## PtN₂ (No. 205), point defect Ga_{Pt}, 1-in-16 replacement
DFT (LDA) results
calculated widest gap near the Fermi level: 1.394 eV
calculated gap between filled and empty levels: 0.000 eV

## Zn₆AuPd₂ (No. 189), point defect Pd_{Zn}⁰ (12-fold site), 27-atom supercell, referenced to the pure elements
DFT-PBEsol results
formation energy: -0.43 eV